Computed values

compound  space group  theory  birefringence  refractive index
LaBiAl₂O₆  Imm2, no. 44  r2SCAN, of the electrons alone, at long wavelengths  0.039  2.227